DFT results

rVV10 predicts that neutral S on the Mo site (next to 4 S and 2 Se) in Nb2Mo3S7Se3 (Cm) (45-atom cell) has a N(E) within ~0.4 eV of EF of 0.401 states/eV per atom.
DFT-r2SCAN predicts that Si substituting for Ga in Ru2GaB (P21/m) (1 in 8) has a N(E) within ~0.4 eV of EF of 0.394 states/eV per atom.
DFT-r2SCAN predicts that In incorporated on the Al sublattice in Ga4AlAsSb4 (R3m) (1 in 4) has a N(E) within ~0.4 eV of EF of 0.046 states/eV per atom.
DFT-r2SCAN predicts that a neutral La vacancy (next to 3 As and 3 Te) in La4AsTe3 (R-3m) (32-atom cell) has a N(E) within ~0.4 eV of EF of 0.511 states/eV per atom.